Y2W2O7 (space group C2) was studied in r2SCAN+U, where its formation energy equals -2.8 eV per atom.
Within r2SCAN, Ta2VN5 (space group P2_1/m, monoclinic) is found to have a formation energy of -1.1 eV per atom.
Within r2SCAN, VNiC (space group P-3, trigonal) is found to have a formation energy of -0.3 eV per atom.
Al3RhO6 (space group R-3, rhombohedral) was studied in r2SCAN+rVV10, where its formation energy equals -2.6 eV per atom.
HfMo3O6 (space group P2_1/c, monoclinic) was studied in r2SCAN, where its formation energy equals -2.3 eV per atom.
Pa2CuC2 (space group I4/mmm) was studied in r2SCAN, where its formation energy equals -0.4 eV per atom.
Cu3WO5 (space group C2/m, monoclinic) was studied in r2SCAN+U, where its formation energy equals -1.3 eV per atom.
FeTi3S6 (space group P-31c, trigonal) was studied in r2SCAN, where its formation energy equals -1.4 eV per atom.